Computed values

## gas-phase reaction SF3 → SF2 + F
PBE0-D3(BJ) results
remark: not checked against measurements
bond strength as the dissociation enthalpy at T = 298 K: 253.6 kJ mol⁻¹
entropy change of the reaction at 298 K and 1 bar: 119 J/(mol K)

## the gas-phase reaction Nb(vinyl)Cl4 → NbCl4 + vinyl
ωB97M(2)//PBE0-D3(BJ) results
remark: not checked against measurements
bond strength as the dissociation enthalpy at T = 298 K: 202.5 kJ mol⁻¹

## gas-phase reaction La(SMe)3 → La(SMe)2 + SMe
CCSD(T)//PBE0-D3(BJ) results
remark: not checked against measurements
bond strength as the dissociation enthalpy at T = 298 K: 370.9 kJ mol⁻¹

## gas-phase reaction HfCl2(NH2)2 → HfCl2(NH2) + NH2
r²SCAN-D4//PBE0-D3(BJ) results
remark: not checked against measurements
bond strength as the dissociation enthalpy at T = 298 K: 425.3 kJ mol⁻¹

## gas-phase reaction Mo(OiPr)4 → Mo(OiPr)3 + OiPr
ωB97M-V//PBE0-D3(BJ) results
remark: not checked against measurements; a ground state's spin is unsure
bond strength as the dissociation enthalpy at T = 298 K: 322.5 kJ mol⁻¹
Gibbs free energy of reaction at 298 K and 1 bar: 264 kJ mol⁻¹
Gibbs free energy of reaction at 500 K and 1 bar: 221 kJ mol⁻¹
Gibbs free energy of reaction at 700 K and 1 bar: 178 kJ mol⁻¹

## gas-phase reaction ZnCl(NCO) → ZnCl + NCO
CCSD(T)//PBE0-D3(BJ) results
remark: not checked against measurements
bond strength as the dissociation enthalpy at T = 298 K: 431.5 kJ mol⁻¹

## gas-phase reaction SnMe3(dmae) → SnMe3 + dmae, dmae: 2-dimethylaminoethoxo
ωB97M-V//PBE0-D3(BJ) results
remark: not checked against measurements
bond strength as the dissociation enthalpy at T = 298 K: 353.4 kJ mol⁻¹
Gibbs free energy of reaction at 298 K and 1 bar: 294 kJ mol⁻¹
Gibbs free energy of reaction at 500 K and 1 bar: 252 kJ mol⁻¹
Gibbs free energy of reaction at 700 K and 1 bar: 211 kJ mol⁻¹

## the gas-phase reaction ZnH(NEt2) → Zn(NEt2) + H
r²SCAN-D4//PBE0-D3(BJ) results
bond strength as the dissociation enthalpy at T = 298 K: 336.2 kJ mol⁻¹

## the gas-phase reaction SiH3(NiPr2) → SiH2(NiPr2) + H
CCSD(T)//PBE0-D3(BJ) results
bond strength as the dissociation enthalpy at T = 298 K: 372.0 kJ mol⁻¹

## gas-phase reaction NBr → N + Br
PBE0-D3(BJ) results
remark: not checked against measurements
bond strength as the dissociation enthalpy at T = 298 K: 231.0 kJ mol⁻¹
entropy change of the reaction at 298 K and 1 bar: 93 J/(mol K)

## gas-phase reaction In(NMe2)(OH)2 → In(NMe2)(OH) + OH
CCSD(T)//PBE0-D3(BJ) results
remark: not checked against measurements; the program warned about an electronic state
bond strength as the dissociation enthalpy at T = 298 K: 354.2 kJ mol⁻¹

## gas-phase reaction La(dmp)3 → La(dmp)2 + dmp, dmp: 3-dimethylaminopropyl
PBE0-D3(BJ) results
remark: not checked against measurements; the functionals disagree widely
bond strength as the dissociation enthalpy at T = 298 K: 302.3 kJ mol⁻¹
entropy change of the reaction at 298 K and 1 bar: 230 J/(mol K)

## gas-phase reaction Mg(CF3)Cl → MgCl + CF3
ωB97M-V//PBE0-D3(BJ) results
remark: not checked against measurements
bond strength as the dissociation enthalpy at T = 298 K: 282.0 kJ mol⁻¹
Gibbs free energy of reaction at 298 K and 1 bar: 237 kJ mol⁻¹
Gibbs free energy of reaction at 500 K and 1 bar: 205 kJ mol⁻¹
Gibbs free energy of reaction at 700 K and 1 bar: 174 kJ mol⁻¹

## the gas-phase reaction InH3(OMe2) → InH3 + Me2O
ωB97M(2)//PBE0-D3(BJ) results
remark: this method missed its lab check
bond strength as the dissociation enthalpy at T = 298 K: 59.1 kJ mol⁻¹

## gas-phase reaction LaCp2F → LaCp2 + F
CCSD(T)//PBE0-D3(BJ) results
remark: not checked against measurements; a large T1 diagnostic
bond strength as the dissociation enthalpy at T = 298 K: 649.2 kJ mol⁻¹

## the gas-phase reaction Pd(MeCp)2 → Pd(MeCp) + MeCp
ωB97M-V//PBE0-D3(BJ) results
remark: not checked against measurements; unsure, as CCSD(T) disagrees; a ground state's spin is unsure
bond strength as the dissociation enthalpy at T = 298 K: 223.4 kJ mol⁻¹
Gibbs free energy of reaction at 298 K and 1 bar: 164 kJ mol⁻¹
Gibbs free energy of reaction at 500 K and 1 bar: 122 kJ mol⁻¹
Gibbs free energy of reaction at 700 K and 1 bar: 80 kJ mol⁻¹

## the gas-phase reaction InCl2(NEt2) → InCl2 + NEt2
ωB97M(2)//PBE0-D3(BJ) results
remark: not checked against measurements
bond strength as the dissociation enthalpy at T = 298 K: 241.1 kJ mol⁻¹

## gas-phase reaction NbF5(AsH3) → NbF5 + AsH3
r²SCAN-D4//PBE0-D3(BJ) results
remark: not checked against measurements
bond strength as the dissociation enthalpy at T = 298 K: 33.2 kJ mol⁻¹

## gas-phase reaction Rh(thd)(C2H4)2 → Rh(C2H4)2 + thd, thd: 2,2,6,6-tetramethyl-3,5-heptanedionato
r²SCAN-D4//PBE0-D3(BJ) results
remark: not checked against measurements
bond strength as the dissociation enthalpy at T = 298 K: 384.1 kJ mol⁻¹

## gas-phase reaction ZnCl(hmds) → ZnCl + hmds, hmds: bis(trimethylsilyl)amido
PBE0-D3(BJ) results
remark: not checked against measurements
bond strength as the dissociation enthalpy at T = 298 K: 367.2 kJ mol⁻¹
entropy change of the reaction at 298 K and 1 bar: 186 J/(mol K)

## gas-phase reaction Hf(NMe2)3(OiPr) → Hf(NMe2)2(OiPr) + NMe2
ωB97M-V//PBE0-D3(BJ) results
remark: not checked against measurements
bond strength as the dissociation enthalpy at T = 298 K: 391.0 kJ mol⁻¹
Gibbs free energy of reaction at 298 K and 1 bar: 332 kJ mol⁻¹
Gibbs free energy of reaction at 500 K and 1 bar: 292 kJ mol⁻¹
Gibbs free energy of reaction at 700 K and 1 bar: 252 kJ mol⁻¹

## gas-phase reaction CuCl(NCMe) → CuCl + MeCN, NCMe: acetonitrile
r²SCAN-D4//PBE0-D3(BJ) results
remark: this method missed its lab check
bond strength as the dissociation enthalpy at T = 298 K: 203.1 kJ mol⁻¹

## gas-phase reaction NH2Cl → NH2 + Cl
CCSD(T)//PBE0-D3(BJ) results
remark: not checked against measurements
bond strength as the dissociation enthalpy at T = 298 K: 246.8 kJ mol⁻¹

## gas-phase reaction TaCl5(NHMe2) → TaCl5 + HNMe2
ωB97M-V//PBE0-D3(BJ) results
remark: not checked against measurements
bond strength as the dissociation enthalpy at T = 298 K: 129.2 kJ mol⁻¹
Gibbs free energy of reaction at 298 K and 1 bar: 78 kJ mol⁻¹
Gibbs free energy of reaction at 500 K and 1 bar: 42 kJ mol⁻¹
Gibbs free energy of reaction at 700 K and 1 bar: 8 kJ mol⁻¹

## gas-phase reaction Ta(nPr)F4 → TaF4 + nPr
CCSD(T)//PBE0-D3(BJ) results
bond strength as the dissociation enthalpy at T = 298 K: 281.5 kJ mol⁻¹

## gas-phase reaction Pb(OiPr)2 → Pb(OiPr) + OiPr
CCSD(T)//PBE0-D3(BJ) results
remark: not checked against measurements
bond strength as the dissociation enthalpy at T = 298 K: 287.7 kJ mol⁻¹

## gas-phase reaction Ti(NHMe)4 → Ti(NHMe)3 + NHMe
ωB97M(2)//PBE0-D3(BJ) results
remark: not checked against measurements
bond strength as the dissociation enthalpy at T = 298 K: 346.7 kJ mol⁻¹

## gas-phase reaction TiF → Ti + F
ωB97M(2)//PBE0-D3(BJ) results
remark: a ground state's spin is unsure
bond strength as the dissociation enthalpy at T = 298 K: 556.4 kJ mol⁻¹

## gas-phase reaction WOF4(AsH3) → WOF4 + AsH3
ωB97M-V//PBE0-D3(BJ) results
remark: this method missed its lab check
bond strength as the dissociation enthalpy at T = 298 K: 33.4 kJ mol⁻¹
Gibbs free energy of reaction at 298 K and 1 bar: -1 kJ mol⁻¹
Gibbs free energy of reaction at 500 K and 1 bar: -27 kJ mol⁻¹
Gibbs free energy of reaction at 700 K and 1 bar: -52 kJ mol⁻¹

## the gas-phase reaction GeCl3(OiPr) → GeCl3 + OiPr
CCSD(T)//PBE0-D3(BJ) results
remark: not checked against measurements
bond strength as the dissociation enthalpy at T = 298 K: 380.6 kJ mol⁻¹

## gas-phase reaction TaF5(C2H4) → TaF5 + C2H4
PBE0-D3(BJ) results
remark: not checked against measurements
bond strength as the dissociation enthalpy at T = 298 K: 36.2 kJ mol⁻¹
entropy change of the reaction at 298 K and 1 bar: 139 J/(mol K)

## gas-phase reaction Mo(CO)5(PH3) → Mo(CO)5 + PH3
r²SCAN-D4//PBE0-D3(BJ) results
remark: this method missed its lab check
bond strength as the dissociation enthalpy at T = 298 K: 135.6 kJ mol⁻¹